wurtzite GaN, S–Li defect pair (S_N–Li_Ga), charge +1, spin 1, about Cs symmetry, nucleus: N with 3 Ga at 1.94 to 1.98 Å and 1 Li at 2.12 Å, with the most spin, mean of 2 alike by HSE06 → principal ¹⁴N hyperfine value (smallest in size) -4.46 MHz, principal ¹⁴N hyperfine value (middle in size) -4.75 MHz, principal ¹⁴N hyperfine value (largest in size) 49.3 MHz, core-polarization part of the isotropic ¹⁴N hyperfine coupling -18.3 MHz
wurtzite AlN (P63mc), Os on Al's site, charge +2, spin 1/2, about Cs symmetry, nucleus: N with 1 Os at 1.88 Å and 3 Al at 1.95 to 1.98 Å, 1.88 Å from the atom with the most spin, mean of 2 alike by HSE06 → principal ¹⁴N hyperfine value (smallest in size) -4.49 MHz, principal ¹⁴N hyperfine value (middle in size) -5.39 MHz, principal ¹⁴N hyperfine value (largest in size) 10.7 MHz, core-polarization part of the isotropic ¹⁴N hyperfine coupling -4.11 MHz